bcc Ta, uniaxially strained by +2.4% along [111], zero transverse strain by DFT (PBEsol) => room-temperature resistivity 14.3 uOhm cm [experimental value: unstrained Ta (Im-3m): resistivity = 12.4 μΩ cm (bulk)]
Ti6Ga2O (space group #164) by DFT (LDA) => volume per atom 13.9 Å3/atom
MgPtCuTl (space group #216) by hybrid DFT (HSE06) => elastic constant C44 54.25 GPa, Voigt-Reuss-Hill Poisson ratio ν_VRH 0.410
RhMn (space group #221) by HSE12s => calculated Eg 0.00 eV
LaZnAsN (space group #160) by MACE-MPA-0 (machine-learned potential) (remark: doubtful: it relaxed to a cell whose proportions differ from the given one's by over 8%) => lowest Γ-point phonon frequency excluding acoustic modes (imaginary reported as negative) 59.37 1/cm
Rb2ZrClI4Br (space group #107) by mBEEF => volume per atom 42.2 Å3/atom
ScNi4In (space group Cmmm) by HSE12s => density of states within about 0.4 eV of the Fermi energy 0.495 states/eV per atom
AlInSbBi (space group Pmm2), -2.4% biaxial strain in the (010) plane by DFT (LDA) => lowest Γ-point phonon frequency excluding acoustic modes (imaginary reported as negative) 25.66 1/cm
V2ZnN (space group #194) by DFT (PBEsol) => density of states within about 0.2 eV of the Fermi energy 0.668 states/eV per atom, VRH shear modulus G 117.2 GPa, isotropic Young's modulus in the Voigt–Reuss–Hill (VRH) scheme 290.1 GPa, elastic constant C11 356.4 GPa, elastic constant C12 78.69 GPa, elastic constant C13 122.4 GPa
VMoP2 (space group #26) by PET-MAD-S 1.6 (machine-learned potential) => volume per atom 13.9 Å3/atom
LaPdGa3 (space group #107) by DFT (r2SCAN) => density of states within about 0.2 eV of the Fermi energy 0.416 states/eV per atom
ordered Hf0.75Ti0.25RhSb (space group #215) by hybrid DFT (HSE06) => volumetric mass density 10.29 g/cm3, mean nearest-neighbour distance 2.676 angstrom, length of lattice vector a 6.208 angstrom, avg. NN distance at the Sb site (4 neighbors) 2.688 angstrom
LaCuGe2 (space group #166) by DFT (r2SCAN) => density of states within about 0.2 eV of the Fermi energy 0.261 states/eV per atom, Fermi-surface average of vF 4.558 10⁵ m/s, (ρλ)_avg over directions 37.40 10⁻¹⁶ Ω m², ρ0λ within the basal plane 31.95 10⁻¹⁶ Ω m², (ρλ)_c 56.77 10⁻¹⁶ Ω m²
Ta4NbMoC3 (space group P3m1) by HISS => volume per atom 13.4 Å3/atom
ordered Hf0.5Zr0.5TaN2 (space group #25) by DFT (PBEsol) => calculated Eg 0.00 eV
epsilon-Ag3Sn (space group Pmmn) by DFT (r2SCAN) (remark: without LO-TO splitting) => top zone-centre optical mode 152 1/cm
SnPtS4 (space group #74) by DFT (LDA) => directional harmonic mean hole mass ⟨1/mh*⟩⁻¹ 0.592 m_0
TiNb2Ir9 (space group #164) by PET-OMAD-S (machine-learned potential) => VRH shear modulus G 188.1 GPa, isotropic Young's modulus in the Voigt–Reuss–Hill (VRH) scheme 465.3 GPa, largest normal-mode wavenumber at the simulation cell's Brillouin-zone center 234.5 1/cm, mixing enthalpy with respect to Pm-3m TiIr3 and Pm-3m NbIr3 -7.457 meV atom⁻¹, Voigt-Reuss-Hill Poisson ratio ν_VRH 0.236, speed of sound (longitudinal, polycrystalline) 5.383 km s⁻¹
In2S2Se (space group #109) by DFT (r2SCAN) => formation energy -0.71 eV atom⁻¹
Cs2SbOF5 (space group #107) by r2SCAN+D3(BJ)-ATM => average electron effective mass 0.78 m_0
LiTiIrSn (space group #216) by AM05 => average electron effective mass 0.87 m_0
KLi2F3 (space group #71) by hybrid DFT (HSE06) => calculated Eg 9.51 eV
HfTi2Zn (space group #123) by DFT (r2SCAN) => density of states within about 0.2 eV of the Fermi energy 0.984 states/eV per atom, free-carrier plasma energy averaged over all directions 3.216 eV, Drude ħω_p (ab-plane component) 3.212 eV, intraband plasma frequency ωp (E ∥ c) 3.226 eV, (ρλ)_avg over directions 14.70 10⁻¹⁶ Ω m², ρ0λ within the basal plane 14.54 10⁻¹⁶ Ω m²
AlGaTe3 (space group #9), (100) in-plane biaxial strain of +2% by hybrid DFT (HSE06) (remark: without LO-TO splitting) => top zone-centre optical mode 338 1/cm